DFT results

Calculations on the boron-carbon pair (B_Si–C_N) in β-Si3N4 (N site with 3 Si ligands, mean bond length 1.73 Å, net spin moment 0 μB when the charge is 0 and 1 μB when it is -1) with HISS + one-dimensional multiphonon theory with HSE06 coupling (remark: from an extrapolated curve; depends on where the coupling is taken; such values missed their lab check badly, and real capture can be far faster) yield a σ_n(T = 300 K) for direct multiphonon capture of an electron at a defect of charge 0 of 1.1e-14 cm². Calculations on the phosphorus-vacancy pair (P_Si–V_C) in 4H-SiC (h site of Si, k site of C, net magnetization 0 μB in the +3 charge state and 1 μB in the +2 charge state, +2 charge state in a metastable structure) with HSE06 + one-dimensional multiphonon theory (remark: the pair isn't bound at some charges; the repulsion is overstated; such values missed their lab check badly, and real capture can be far faster) yield a σ_p(T = 300 K) for direct multiphonon capture of a hole at a defect of charge +2 of 5e-19 cm², a σ_p(T = 150 K) for direct multiphonon capture of a hole at a defect of charge +2 of 1.9e-20 cm², a σ_p(T = 450 K) for direct multiphonon capture of a hole at a defect of charge +2 of 2.3e-18 cm², a hole trapping coefficient at 300 K via direct multiphonon emission, trap charge state +2 prior to capture of 4.6e-12 cm³/s and an E_a of the hole-capture cross-section σ_p(T) around 300 K (initial charge state q = +2) of 0.11 eV. Calculations on the tin-vacancy pair (Sn_Ga–V_As) in GaAs (gallium arsenide) (M_tot = 0 μ_B at q = 0, M_tot = 1 μ_B at q = -1) with HSE06 + one-dimensional multiphonon theory (remark: the same atoms are lower as another defect; such values missed their lab check badly, and real capture can be far faster) yield a σ_n(T = 300 K) for direct multiphonon capture of an electron at a defect of charge 0 of 7.6e-16 cm², a σ_n(T = 150 K) for direct multiphonon capture of an electron at a defect of charge 0 of 7.7e-16 cm², a σ_n(T = 450 K) for direct multiphonon capture of an electron at a defect of charge 0 of 6.5e-16 cm², a nonradiative electron capture coefficient at 300 K, direct multiphonon emission, for a center initially in charge state 0 of 3.6e-08 cm³/s and an activation energy of the electron capture cross-section near 300 K, charge state 0 of -0.01 eV. Calculations on substitutional technetium on the aluminum site in AlN (aluminum nitride) (M_tot = 1 μ_B at q = +1, M_tot = 0 μ_B at q = 0) with r2SCAN + one-dimensional multiphonon theory with HSE06 coupling (remark: from an extrapolated curve; other routes probably dominate; such values missed their lab check badly, and real capture can be far faster) yield a σ_p(T = 300 K) for direct multiphonon capture of a hole at a defect of charge 0 of 2.6e-24 cm². Calculations on the arsenic-nitrogen pair (As_N–N_i) in GaN (gallium nitride) (M_tot = 1 μ_B at q = 0, M_tot = 0 μ_B at q = -1) with r2SCAN + one-dimensional multiphonon theory with HSE06 coupling (remark: the pair isn't bound at some charges; from an extrapolated curve; other routes probably dominate; such values missed their lab check badly, and real capture can be far faster) yield a σ_p(T = 300 K) for direct multiphonon capture of a hole at a defect of charge -1 of 3.9e-24 cm². Calculations on N on B's site in BN (F-43m) (net spin 1 μB at charge -1 and 0 μB at charge -2, in a metastable form at charge -2) with HISS + one-dimensional multiphonon theory with HSE06 coupling (remark: depends on where the coupling is taken; such values missed their lab check badly, and real capture can be far faster) yield a σ_n(T = 300 K) for direct multiphonon capture of an electron at a defect of charge -1 of 4.7e-19 cm². Calculations on the tin-vacancy pair (Sn_Ga–V_In) in InGaZnO4 (indium gallium zinc oxide) (P2/m) (with an ordered cation distribution, In sublattice site surrounded by 6 O at 2.19 Å on average, net spin moment 2 μB when the charge is +2 and 1 μB when it is +1) with HISS + one-dimensional multiphonon theory with HSE06 coupling (remark: the same atoms are lower as another defect; such values missed their lab check badly, and real capture can be far faster) yield a σ_p(T = 300 K) for direct multiphonon capture of a hole at a defect of charge +1 of 1.1e-18 cm². With DD-r2SCAN + one-dimensional multiphonon theory with HSE06 coupling, we obtain for N on O's site next to a vacancy of Ga in β-Ga2O3 (C2/m) (on the Ga site with 4 O neighbours at a mean 1.84 Å and the O site with 3 Ga neighbours at a mean 1.87 Å, net spin 2 μB at charge 0 and 1 μB at charge -1) (remark: one charge is never the lowest (negative U); the host also self-traps holes; from an extrapolated curve; other routes probably dominate; such values missed their lab check badly, and real capture can be far faster) a σ_p(T = 300 K) for direct multiphonon capture of a hole at a defect of charge -1 of 5e-22 cm². Calculations on the nitrogen-tantalum pair (N_O–Ta_Hf) in monoclinic HfO2 (P21/c) (O site with 4 Hf ligands, mean bond length 2.20 Å, net spin moment 1 μB when the charge is +1 and 0 μB when it is 0, metastable geometry at charge +1) with HISS + one-dimensional multiphonon theory with HSE06 coupling (remark: one charge is never the lowest (negative U); the host also self-traps holes; other routes probably dominate; such values missed their lab check badly, and real capture can be far faster) yield a σ_p(T = 300 K) for direct multiphonon capture of a hole at a defect of charge 0 of 1.3e-18 cm². Calculations on the platinum-selenium pair (Pt_Si–Se_Si) in Si (M_tot = 1 μ_B at q = +1, M_tot = 2 μ_B at q = 0) with HISS + one-dimensional multiphonon theory with HSE06 coupling (remark: the spin is unsure; from an extrapolated curve; other routes probably dominate; such values missed their lab check badly, and real capture can be far faster) yield a σ_n(T = 300 K) for direct multiphonon capture of an electron at a defect of charge +1 of 4.3e-19 cm² and a σ_p(T = 300 K) for direct multiphonon capture of a hole at a defect of charge 0 of 5.1e-24 cm². Calculations on interstitial C in monoclinic ZrO2 (P21/c) (net spin 1 μB at charge +1 and 0 μB at charge 0) with r2SCAN + one-dimensional multiphonon theory with HSE06 coupling (remark: one charge is never the lowest (negative U); the host also self-traps holes; such values missed their lab check badly, and real capture can be far faster) yield a σ_p(T = 300 K) for direct multiphonon capture of a hole at a defect of charge 0 of 1.1e-19 cm². Calculations on substitutional carbon on the oxygen site in tetragonal rutile SnO2 (M_tot = 1 μ_B at q = +3, M_tot = 0 μ_B at q = +2) with r2SCAN + one-dimensional multiphonon theory with HSE06 coupling (remark: it has rearranged away from the named sites; the same atoms are lower as another defect; one vibration describes it poorly; from an extrapolated curve; other routes probably dominate; such values missed their lab check badly, and real capture can be far faster) yield a σ_n(T = 300 K) for direct multiphonon capture of an electron at a defect of charge +3 of 8.1e-22 cm². With HSE06 + one-dimensional multiphonon theory, we obtain for Ga on Al's site next to a vacancy of O in alpha-Al2O3 (R-3c) (net spin 0 μB at charge +2 and 1 μB at charge +1, in a metastable form at charge +1) (remark: one charge is never the lowest (negative U); such values missed their lab check badly, and real capture can be far faster) a σ_p(T = 300 K) for direct multiphonon capture of a hole at a defect of charge +1 of 1e-24 cm², a σ_p(T = 450 K) for direct multiphonon capture of a hole at a defect of charge +1 of 1.2e-23 cm² and a hole trapping coefficient at 300 K via direct multiphonon emission, trap charge state +1 prior to capture of 8.3e-18 cm³/s. Calculations on substitutional antimony on the silicon site in sinoite (Si2N2O) (M_tot = 1 μ_B at q = 0, M_tot = 0 μ_B at q = -1) with HSE06 + one-dimensional multiphonon theory (remark: such values missed their lab check badly, and real capture can be far faster) yield a σ_n(T = 300 K) for direct multiphonon capture of an electron at a defect of charge 0 of 3.3e-22 cm², a σ_n(T = 150 K) for direct multiphonon capture of an electron at a defect of charge 0 of 5.1e-23 cm², a σ_n(T = 450 K) for direct multiphonon capture of an electron at a defect of charge 0 of 2.1e-21 cm², a nonradiative electron capture coefficient at 300 K, direct multiphonon emission, for a center initially in charge state 0 of 5.6e-15 cm³/s and an activation energy of the electron capture cross-section near 300 K, charge state 0 of 0.10 eV. With DD-r2SCAN + one-dimensional multiphonon theory with HSE06 coupling, we obtain for substitutional germanium on the lanthanum site in A-La2O3 (μ_tot(q = 0) = 1 μB, μ_tot(q = -1) = 0 μB, q = 0 in a metastable atomic configuration) (remark: one charge is never the lowest (negative U); depends on where the coupling is taken; such values missed their lab check badly, and real capture can be far faster) a σ_n(T = 300 K) for direct multiphonon capture of an electron at a defect of charge 0 of 2.4e-22 cm². With HSE06 + one-dimensional multiphonon theory, we obtain for the vacancy-oxygen pair (V_Si–O_i) in zinc-blende SiGe (F-43m) (ordered alloy, total magnetic moment 0 μB for q = 0 and 1 μB for q = -1) (remark: the same atoms are lower as another defect; from an extrapolated curve; other routes probably dominate; such values missed their lab check badly, and real capture can be far faster) a σ_n(T = 300 K) for direct multiphonon capture of an electron at a defect of charge 0 of 1.5e-19 cm², a σ_n(T = 150 K) for direct multiphonon capture of an electron at a defect of charge 0 of 1.3e-22 cm², a σ_n(T = 450 K) for direct multiphonon capture of an electron at a defect of charge 0 of 3.7e-18 cm², a nonradiative electron capture coefficient at 300 K, direct multiphonon emission, for a center initially in charge state 0 of 3e-12 cm³/s and an activation energy of the electron capture cross-section near 300 K, charge state 0 of 0.23 eV. Calculations on substitutional nickel on the titanium site in tetragonal SrTiO3 (I4/mcm) (M_tot = 1 μ_B at q = -1, M_tot = 2 μ_B at q = -2) with HISS + one-dimensional multiphonon theory with HSE06 coupling (remark: one charge is never the lowest (negative U); a lower electronic state was found; depends on the cell's size; may include a distortion of the host itself; other routes probably dominate; such values missed their lab check badly, and real capture can be far faster) yield a σ_p(T = 300 K) for direct multiphonon capture of a hole at a defect of charge -2 of 3.4e-15 cm². With HSE06 + one-dimensional multiphonon theory, we obtain for N on O's site in bixbyite In2O3 (Ia-3) (net spin 1 μB at charge 0 and 0 μB at charge -1) (remark: the host also self-traps holes; other routes probably dominate; such values missed their lab check badly, and real capture can be far faster) a σ_p(T = 300 K) for direct multiphonon capture of a hole at a defect of charge -1 of 1.2e-17 cm², a σ_p(T = 150 K) for direct multiphonon capture of a hole at a defect of charge -1 of 6.3e-18 cm², a σ_p(T = 450 K) for direct multiphonon capture of a hole at a defect of charge -1 of 3e-17 cm², a hole trapping coefficient at 300 K via direct multiphonon emission, trap charge state -1 prior to capture of 6e-11 cm³/s and an E_a of the hole-capture cross-section σ_p(T) around 300 K (initial charge state q = -1) of 0.05 eV. Calculations on the silicon-vacancy pair (Si_Hf–V_O) in HfZrO4 (hafnium zirconium oxide) (Pc) (2Hf+1Zr-coordinated O site (mean 2.11 Å), net spin polarization 1 μB in the +1 charge state and 0 μB in the 0 charge state, +1 state taken in its metastable configuration) with r2SCAN + one-dimensional multiphonon theory with HSE06 coupling (remark: it has rearranged away from the named sites; one charge is never the lowest (negative U); other routes probably dominate; depends on where the coupling is taken; such values missed their lab check badly, and real capture can be far faster) yield a σ_n(T = 300 K) for direct multiphonon capture of an electron at a defect of charge +1 of 6.8e-16 cm². With DD-r2SCAN + one-dimensional multiphonon theory with HSE06 coupling, we obtain for substitutional arsenic on the oxygen site in ZnO (zinc oxide) (M_tot = 1 μ_B at q = 0, M_tot = 0 μ_B at q = -1) (remark: other routes probably dominate; such values missed their lab check badly, and real capture can be far faster) a σ_n(T = 300 K) for direct multiphonon capture of an electron at a defect of charge 0 of 1.2e-17 cm². Calculations on antisite arsenic on the gallium sublattice in CuAu-type InGaAs2 (M_tot = 1 μ_B at q = +1, M_tot = 0 μ_B at q = 0) with r2SCAN + one-dimensional multiphonon theory with HSE06 coupling (remark: one charge would lose its carrier to a band; other routes probably dominate; such values missed their lab check badly, and real capture can be far faster) yield a σ_p(T = 300 K) for direct multiphonon capture of a hole at a defect of charge 0 of 4.7e-18 cm². Calculations on substitutional cobalt on the titanium site in rutile (TiO2) (μ_tot(q = 0) = 1 μB, μ_tot(q = -1) = 2 μB, q = -1 in a metastable atomic configuration) with r2SCAN + one-dimensional multiphonon theory with HSE06 coupling (remark: the same atoms are lower as another defect; a lower electronic state was found; depends on the cell's size; such values missed their lab check badly, and real capture can be far faster) yield a σ_n(T = 300 K) for direct multiphonon capture of an electron at a defect of charge 0 of 2.4e-17 cm². Calculations on substitutional arsenic on the gallium site in GaP (gallium phosphide) (M_tot = 1 μ_B at q = +1, M_tot = 0 μ_B at q = 0) with r2SCAN + one-dimensional multiphonon theory with HSE06 coupling (remark: from an extrapolated curve; other routes probably dominate; such values missed their lab check badly, and real capture can be far faster) yield a σ_n(T = 300 K) for direct multiphonon capture of an electron at a defect of charge +1 of 2e-23 cm². With HISS + one-dimensional multiphonon theory with HSE06 coupling, we obtain for the germanium-hydrogen pair (Ge_Si–H_i) in low quartz (SiO2) (M_tot = 0 μ_B at q = +1, M_tot = 1 μ_B at q = 0) (remark: it has rearranged away from the named sites; one charge is never the lowest (negative U); one vibration describes it poorly; other routes probably dominate; near or past the s-wave limit, so it only shows fast capture; such values missed their lab check badly, and real capture can be far faster) a σ_n(T = 300 K) for direct multiphonon capture of an electron at a defect of charge +1 of 2.6e-12 cm².